DFT results

formula	space group	method	result
triclinic C$_{30}$H$_{24}$F$_{6}$N$_{8}$O$_{8}$S$_{2}$Zn	P$\bar{1}$	r²SCAN+rVV10	average Bader volume per F atom 15.2 Å3
rhombohedral Ba$_{2}$Au$_{15}$Sn$_{2}$	R$\bar{3}$m	r²SCAN	average Bader volume per Ba atom 24.2 Å3; average Bader volume per Au atom 20.6 Å3; average Bader volume per Sn atom 21.7 Å3
tetragonal ZrV	P4/nmm	r²SCAN	average Bader volume per Zr atom 20.3 Å3; average Bader volume per V atom 17.8 Å3
monoclinic Ti$_{8}$InSb$_{2}$	C2/m	r²SCAN	average Bader volume per Ti atom 14.9 Å3; average Bader volume per In atom 26.9 Å3; average Bader volume per Sb atom 29.4 Å3